{"compound": "aluminum zirconium carbide (Al4Zr2C5)", "space_group": "R-3m, no. 166", "system": "Ag_Zr, 1 in 6", "method": "GGA-PBEsol", "ΔE_sub [eV]": 6.75}
{"compound": "Mg2Zn5O7", "space_group": "R-3m", "method": "HSE06 hybrid DFT", "remark": "doubtful: it includes the strain energy of another functional's geometry", "E_form [eV/atom]": -1.84}
{"compound": "ScW5 intermetallic", "space_group": "C2/m, no. 12", "method": "r2SCAN meta-GGA", "E_form [eV/atom]": 0.13}
{"compound": "Ag4CuAuN2Te8", "space_group": "P-4", "method": "vdW-DF3-opt1", "volume per atom [Å^3/atom]": 26.0}
{"compound": "potassium sodium palladium sulfide (KNaPdS2)", "space_group": "Cmc21, no. 36", "system": "(010) facet, 16.5 Å film", "method": "r2SCAN+D3(BJ)+SOC", "remark": "doubtful: it includes the strain energy of another functional's geometry", "surface energy σ [J/m2]": 0.73}
{"compound": "Y6GaAs2Se3", "space_group": "C2/m, no. 12", "system": "As_Se⁰ (site 1 of 2), 36-atom cell, from the pure elements", "method": "GGA-PBEsol", "remark": "doubtful: it relaxed to a cell whose proportions differ from the given one's by over 8%", "ΔEf [eV]": 0.70}
{"compound": "Pd2AgAuZn intermetallic", "space_group": "Cmcm, no. 63", "method": "HSE06 hybrid DFT", "volume per atom [Å^3/atom]": 15.7}
{"compound": "Y8GaGe3Te4", "space_group": "R-3m, no. 166", "system": "V_Y⁰ (next to 3 Ge and 3 Te), 32-atom cell, from the pure elements", "method": "PET-OMAD-S (machine-learned potential)", "ΔEf [eV]": 4.65}
{"compound": "Ge2STe(100) surface", "space_group": "P21/m, no. 11", "system": "17.3 Å film", "method": "HSEsol+SOC", "remark": "doubtful: the cells may differ in a second way, such as a distortion that only some of them made, so their differences needn't come from the stated change", "calculated minimum vertical band gap [eV]": 1.246}
{"compound": "Al7P2As5", "space_group": "Cm, no. 8", "method": "DD-RSH-CAM", "calculated largest Eg near the Fermi energy [eV]": 2.191, "calculated E_LUMO − E_HOMO [eV]": 2.191}
{"compound": "LaScAl2 intermetallic", "space_group": "P4/mmm, no. 123", "system": "(110) facet, 12.5 Å film", "method": "r2SCAN+SOC", "calculated energy band gap [eV]": 0.00}
{"compound": "Ir21AlCd2 intermetallic", "space_group": "Immm, no. 71", "method": "HSE06 hybrid DFT", "remark": "doubtful: it includes the strain energy of another functional's geometry", "enthalpy of mixing ΔH_mix from the Fm-3m end members Ir7Cd and Ir7Al [meV per atom]": -10.97}
{"compound": "Ca5Mg intermetallic", "space_group": "P-6m2, no. 187", "system": "Al_Mg, 1 in 4", "method": "DFT-LDA", "remark": "doubtful: it includes the strain energy of another functional's geometry", "ΔE_sub [eV]": -0.10}
{"compound": "Ti3TaC2", "space_group": "P63/mmc", "system": "N substituting for C, 1 in 16", "method": "r2SCAN+SOC", "density of states within about 0.4 eV of the Fermi energy [states/eV per atom]": 0.587}
{"compound": "hafnium niobium carbide (Hf2Nb3C5)", "space_group": "C2/m, no. 12", "method": "GGA-PBEsol", "density of states within about 0.4 eV of the Fermi energy [states/eV per atom]": 0.296}
{"compound": "Sc4CSb2", "space_group": "I4/mmm, no. 139", "system": "Sn_Sb, 1 in 10", "method": "r2SCAN meta-GGA", "density of states within about 0.4 eV of the Fermi energy [states/eV per atom]": 0.710}